| crystal | space group | system | functional | remark | E_form [eV] |
|---|---|---|---|---|---|
| ordered In0.25Ga0.75S | R3m | neutral indium vacancy defect, supercell size: 32 atoms, reference: pure elements | PBEsol+D3 | doubtful: it includes the strain energy of another functional's geometry | 3.42 |
| RhPt2Bi4 | C2/m | neutral bismuth vacancy defect (5-fold site), supercell size: 28 atoms, reference: pure elements | PET-OMAD-S (machine-learned potential) | - | 2.37 |
| SrRh4Si3 | P4/mmm | neutral Si-on-Rh antisite, 32-atom cell, from the pure elements | r2SCAN+D3(BJ)+SOC | doubtful: it includes the strain energy of another functional's geometry | 1.52 |
| Pd3Bi | Pmma | neutral bismuth vacancy defect (site 1 of 2), 32-atom cell, Bi-rich growth conditions | PBEsol | - | 2.82 |
| TiSi3TaC5 | P3m1 | neutral carbon vacancy defect (site 1 of 5), supercell size: 40 atoms, reference: pure elements | MACE-MPA-0 (machine-learned potential) | - | 1.09 |
| K3Ta2NbO9 | Cmmm | neutral O vacancy (site 2 of 4), 30-atom cell, from the pure elements | PBEsol | - | 5.72 |
| La8As3Se5 | R-3m | neutral lanthanum vacancy defect (next to 2 As and 4 Se), supercell size: 32 atoms, reference: pure elements | PBEsol | doubtful | 3.18 |
| La6RhSn2 | P31m | neutral native rhodium interstitial, supercell size: 27 atoms, reference: pure elements | optPBE-vdW | doubtful: it includes the strain energy of another functional's geometry | -1.56 |
| ordered In0.625Ga0.375As | Pm | neutral gallium on the indium site (site 2 of 5), supercell size: 32 atoms, reference: pure elements | HSE06 | doubtful: it includes the strain energy of another functional's geometry | -0.15 |
| La12Y3In | P4/mmm | neutral lanthanum vacancy defect (site 4 of 5), supercell size: 32 atoms, reference: pure elements | PBEsol | - | 1.81 |
| CoCu4Al2 | I4mm | neutral copper on the aluminum site (site 1 of 2), supercell size: 35 atoms, reference: pure elements | PBEsol | - | -0.36 |
| Sc4InGaN6 | Pmm2 | neutral Sc vacancy (site 4 of 4), 24-atom cell, from the pure elements | PBEsol | doubtful | 9.54 |
| ordered Hf0.75Zr0.25S1.5Se0.5 | Pm | neutral hafnium vacancy defect (site 3 of 3), supercell size: 24 atoms, reference: pure elements | MACE-MPA-0+D3(BJ) (machine-learned potential) | - | 6.69 |
| AuNi5Te8 | I-4m2 | neutral Ni vacancy (6-fold site), 28-atom cell, from the pure elements | PBEsol | - | 1.24 |
| Be2Zn4SSe5 | P3m1 | neutral S-on-Se antisite (site 5 of 5), 48-atom cell, from the pure elements | SCAN | doubtful: it includes the strain energy of another functional's geometry | -0.19 |
| La4As2SbBi | P2/m | neutral lanthanum vacancy defect (next to 3 As, 1 Bi and 2 Sb), supercell size: 32 atoms, reference: pure elements | MACE-MPA-0 (machine-learned potential) | - | 4.92 |
| Rh3PtGa2 | P2/m | neutral rhodium vacancy defect (12-fold site), supercell size: 24 atoms, reference: pure elements | OFR2 | doubtful: it includes the strain energy of another functional's geometry | 1.23 |
| InGa4AlAs6 | Pm | neutral indium vacancy defect, supercell size: 48 atoms, reference: pure elements | r2SCAN+D3(BJ) | - | 3.39 |
| Y8Si3PTe4 | R-3m | neutral Si interstitial, 32-atom cell, from the pure elements | PET-OMat-S (machine-learned potential) | - | 2.04 |
| Sc4RhZnGa2 | R-3m | neutral Ga-on-Rh antisite, 32-atom cell, from the pure elements | r2SCAN-L | doubtful: it includes the strain energy of another functional's geometry | 0.64 |
| Cs2Tl3Br5 | C2/m | neutral thallium vacancy defect (6-fold site), supercell size: 30 atoms, reference: pure elements | r2SCAN+D3(BJ)-ATM | - | 2.43 |
| Ca2CdSbBi | Cmc21 | neutral cadmium vacancy defect, supercell size: 30 atoms, reference: pure elements | r2SCAN+D3(BJ)-ATM | doubtful: it includes the strain energy of another functional's geometry | 1.60 |
| La8As4PSe3 | R-3m | neutral arsenic vacancy defect (site 2 of 2), supercell size: 32 atoms, reference: pure elements | MACE-MPA-0 (machine-learned potential) | - | 4.03 |
| Nb3Ni2 | I4/mmm | neutral nickel vacancy defect, 25-atom cell, Nb-rich growth conditions | PBEsol | - | 1.57 |
| UPdGa | P31m | neutral Pd vacancy (next to 6 Ga and 3 U), 27-atom cell, from the pure elements | PBEsol | - | 2.22 |
| CaZn4Si3 | P4/mmm | neutral zinc on the silicon site (5-fold site), supercell size: 32 atoms, reference: pure elements | LDA | doubtful: it includes the strain energy of another functional's geometry | 0.19 |
| ordered MoS0.5Se1.25Te0.25 | P3m1 | neutral sulfur on the selenium site (site 2 of 5), supercell size: 36 atoms, reference: pure elements | r2SCAN+rVV10 | - | -0.46 |
| Ir3Co5 | I4/mmm | neutral Ir-on-Co antisite (next to 6 Co and 6 Ir), 32-atom cell, Ir-rich | SevenNet-l3i5 (machine-learned potential) | - | -0.15 |
| Ga6AlP5As2 | Cm | neutral As vacancy (site 2 of 2), 42-atom cell, from the pure elements | r2SCAN | - | 3.78 |
| TiTa2Fe3 | P4/mmm | neutral iron vacancy defect (14-fold site), supercell size: 24 atoms, reference: pure elements | r2SCAN+rVV10 | doubtful | 1.89 |
| Li5HF4 | R-3m | neutral lithium vacancy defect (site 2 of 3), supercell size: 40 atoms, reference: pure elements | r2SCAN+rVV10 | - | 4.18 |
| Y6Si2PTe3 | C2/m | neutral silicon vacancy defect, supercell size: 36 atoms, reference: pure elements | PBEsol | - | 2.13 |